[HSE06] Cu4Sc2YLaO8 (C2/m, monoclinic) (remark: doubtful: it includes the strain energy of another functional's geometry): alloy formation enthalpy from the P-3m1 parent compounds YScCu2O4 and LaScCu2O4 = 1.220 meV/atom